Simulation summary

Q: What does DFT-r2SCAN give for the (110) Sn$_2$Ag$_8$Mg surface in C2/m, no. 12 (d$_{slab}$ = 11.8 Å)?
A: The electron work function is 4.23 eV.

Task: estimate the HISS result for the (110) surface of LaY4Au5 in P4/mmm (5.0 Å film).
Answer: electron work function 3.23 eV

Q: What does DFT-r2SCAN give for the (11$\bar{2}$0) Al$_2$Cu$_4$Ti$_3$ surface in P$\bar{3}$m1, no. 164 (d$_{slab}$ = 6.4 Å)?
A: The electron work function is 4.27 eV.

Q: What does DFT-r2SCAN give for the (110) LaMg$_5$Sr$_4$ surface in P4/mmm, no. 123 (d$_{slab}$ = 8.6 Å)?
A: The electron work function is 2.85 eV.

Task: estimate the r2SCAN+rVV10 result for the (010) Ag$_6$Au$_2$Sb surface in Immm, no. 71 (d$_{slab}$ = 13.0 Å).
Answer: electron work function 4.18 eV

Q: What does DFT-HSE06 give for the (110) surface of Co4Pt4Ni in I4/mmm (11.2 Å film)?
A: The electron work function is 4.67 eV.

Q: What does HISS give for a slab model of the (100) surface of PtTi$_2$ (approximately 8 Å thick)?
A: The electron work function is 3.69 eV.

Task: estimate the rev-vdW-DF2 result for the (10$\bar{1}$0) AlAg$_5$ surface in P$\bar{3}$m1, no. 164 (d$_{slab}$ = 10.0 Å).
Answer: electron work function 4.46 eV

Task: estimate the HSE06+D3(BJ) result for a 2D form of MoTaS$_2$Se$_2$ in Pmc2$_1$, no. 26 (1 ML) (remark: doubtful).
Answer: electron work function 5.91 eV

Task: estimate the BEEF-vdW result for the (100) CoIr$_3$ surface in Imm2, no. 44 (d$_{slab}$ = 5.4 Å).
Answer: electron work function 5.10 eV

Q: What does DFT-PBEsol give for a (100) film of Hf2IrCo2 (about 10 Å thick (on the ordered crystal's own axes), with Ru for the outermost Co)?
A: The electron work function is 3.93 eV.

Task: estimate the TM result for the (100) Cu$_3$Ti surface in Pmmn, no. 59 (d$_{slab}$ = 8.5 Å).
Answer: electron work function 4.65 eV

Task: estimate the DFT-r2SCAN result for the (001) surface of Sc3SeS2 in Immm (16.7 Å film).
Answer: electron work function 2.90 eV

Q: What does DFT-HSE06 give for the (11$\bar{2}$0) IrB$_3$ surface in P6$_3$/mmc, no. 194 (d$_{slab}$ = 5.8 Å)?
A: The electron work function is 5.57 eV.

Task: estimate the DFT (LDA) result for the (110) Rh$_4$VMg$_3$ surface in P4/mmm, no. 123 (d$_{slab}$ = 4.3 Å).
Answer: electron work function 3.68 eV

Task: estimate the r2SCAN+D3(BJ) result for a 2D form of ordered NiSe$_{0.5}$S$_{1.5}$ in P$\bar{3}$m1, no. 164 (2 monolayers).
Answer: electron work function 5.40 eV